Calculated properties

We ran r2SCAN meta-GGA on a (011)-oriented KNH$_{2}$SO$_{3}$ surface (Pbcm) (outermost layer H, subsurface N, H (out of HO), O (out of HO), O, S, O and 2 K) and found that its filled surface states above valence top is 0.12 eV and its tensile surface stress averaged over directions is 0.1 N/m.
When La on Ag's site in La3AgO6 (P2/m) is calculated with r²SCAN with HSE06 band edges, the transition level above valence band (+3/+2) is 0.57 eV, the transition level below conduction band (+3/+2) is 1.90 eV, the transition level above valence band (+2/0) is 0.83 eV and the transition level below conduction band (+2/0) is 1.64 eV.
When a N-on-S substitution (N$_{\mathrm{S}}$) in Be$_{2}$SeS (I$\bar{4}$2d) is calculated with r²SCAN with HSE06 band edges (remark: further charges may be stable), the transition level above valence band (0/-1) is 0.28 eV and the transition level below conduction band (0/-1) is 3.42 eV.
We ran r2SCAN meta-GGA on a (111)-oriented GaAuTi$_{6}$ surface (Pm$\bar{3}$) (outermost layer a half-occupied layer of Au, subsurface 3 Ti) and found that its surface energy is 2.1 J/m2.
We ran r2SCAN meta-GGA on a neutral La vacancy in LaNiIn4 (Cmcm) (La-rich) and found that its unrelaxed formation energy is 3.39 eV and its change of net moment is 0.0 μB.
We ran r²SCAN+rVV10 on the (101) surface of BiS2 (P21) (ending in S over Bi) and found that its surface energy is 0.5 J/m2.
When a Cr-on-Mg substitution (Cr$_{\mathrm{Mg}}$) in TaMg$_{2}$N$_{3}$ (C2/m) (Wyck. 2d, x/a = 0, y/b = 0.5, z/c = 0.5) is calculated with r²SCAN with HSE06 band edges (remark: further charges may be stable), the zero phonon line (electron capture at charge +2) is 1.66 eV, the relaxation energy (electron capture at charge +2) is 0.49 eV, the mean phonon energy (electron capture at charge +2) is 69 meV, the lower bound on the Huang Rhys factor (electron capture at charge +2) is 7.2, the classical barrier to nonradiative capture (electron capture at charge +2) is 0.69 eV and the emission peak if radiative (electron capture at charge +2) is 1.17 eV.
We ran HSE06 hybrid DFT on As$_{\mathrm{i}}$ migration in β-Si$_{3}$N$_{4}$ (-1 charge state) (remark: this method missed its lab check) and found that its migration barrier (along [0 0 1]) is 0.36 eV.